{"compound": "BaFe2P2I2", "space_group": "Immm, no. 71", "system": "-0.5% axial strain in the [100] direction", "method": "GGA-PBEsol", "cell length a [Å]": 5.065, "b-axis length [Å]": 7.116, "c lattice constant [Å]": 10.01, "ρ [g/cm³]": 5.201, "average nearest-neighbor distance ⟨dNN⟩ [Å]": 2.386, "shortest bond length from P to its first coordination sphere [Å]": 2.091}
{"compound": "VB", "space_group": "Fm-3m, no. 225", "method": "PW91", "mean density of states in a window of roughly ±0.2 eV centred on EF [states/eV per atom]": 0.270, "average vF [10⁵ m/s]": 4.214}